Calculated properties

HfTiS2Se2 (space group Pm); rVV10; density of states within about 0.4 eV of the Fermi level: 0.245 states/eV per atom
In2SeS (space group P63mc), sheet, 2 layers; r2SCAN+D3(BJ); mean electron mass: 0.21 m_e
YWN₃ (space group Ama2); r²SCAN; volume: 14.8 Å³/atom
L12 NbRu₃, Rh-for-Nb substitution, substitution level 1/8; HISS; density of states within about 0.4 eV of the Fermi level: 0.780 states/eV per atom
HfTiAuCu (space group P4mm), (110) surface, slab thickness = 11.6 Å; HSE06 (remark: doubtful: it includes the strain energy of another functional's geometry); surface energy: 1.80 J/m2
SrMgSn (space group Pnma), (010) surface, slab thickness = 9.7 Å; mBEEF; theoretical band gap: 0.25 eV
K2Mg3SiP4 (space group C2), Ag substituting for Mg (site 1 of 3), 1 in 9; OFR2 (remark: doubtful: it includes the strain energy of another functional's geometry); substitution energy: 2.08 eV
ordered Mg₀.₂₅Cd₀.₂₅Zn₀.₅Te₀.₂₅Se₀.₇₅ (space group Pm); HSE06; volume: 26.9 Å³/atom
SrPdZnGa (space group R3m), La-for-Sr substitution, substitution level 1/8; PBEsol; substitution energy: -0.23 eV
Mo₂Ru₃Ni (space group P3m1), (11-20) surface, slab thickness = 6.8 Å; PBEsol; work function: 4.33 eV
Sr₂TiPtO₆ (space group I4/m), Bi-for-Pt substitution, substitution level 1/4; r2SCAN+D3(BJ); substitution energy: 0.05 eV
MnTeMoO₆, neutral O-site vacancy (site 3 of 3) in a sheet, 36-atom simulation cell; HSE06; height between the outermost atoms: 7.795 Å; mean outward shift of the defect site's first shell of neighbours: -0.024 Å; largest shift of a host atom: 0.277 Å
MgZn₅Se₂Te₄ (space group P3m1), neutral Zn-site vacancy (site 2 of 5), 36-atom simulation cell; PBEsol; theoretical widest gap near the Fermi level: 0.513 eV; theoretical gap between filled and empty levels: 0.000 eV
Nb2C (space group Pnma); PBEsol; volume: 13.8 Å³/atom
TiCuAl2 (space group P1), neutral Cu-on-Al antisite (next to 9 Al and 3 Cu), 36-atom cell, from the pure elements; HSE06 (remark: doubtful: it includes the strain energy of another functional's geometry); defect formation energy: 0.32 eV
YScInN3 (space group P4/nmm), (100) surface, 6.6 Å film; HSE06; electron affinity: 2.71 eV
RhTeBr, S-for-Br substitution in a sheet, substitution level 1/12; HISS (remark: doubtful); electron affinity: 5.03 eV
MoP (space group P3m1), Nb substituting for Mo, 1 in 18; PBEsol; density of states within about 0.4 eV of the Fermi level: 0.414 states/eV per atom
rhombohedral graphite (C) (space group R-3m), Cl substituting for C, 1 in 64; r2SCAN+rVV10 (remark: doubtful: the cell's symmetry or starting geometry may have kept it from a lower structure); substitution energy: 8.31 eV
Tl2GeF6 (space group P-3m1), (11-20) surface, 11.6 Å film; HSE06; theoretical band gap: 5.93 eV
ZrCoSi3 (space group Cmmm), (100) surface, 3.8 Å film; HSE06; net moment: 0.40 μB/atom
V7Pt (space group I4/mmm); PBEsol; bulk modulus: 221 GPa
Zr₃NiCu₂Al₃ (space group P-62m), (10-10) surface, slab thickness = 16.9 Å; SevenNet-l3i5 (machine-learned potential); surface energy: 1.71 J/m2
Tl2ReCl2Br4 (space group C2/m); HSE06 (remark: not the ground state); theoretical band gap: 2.34 eV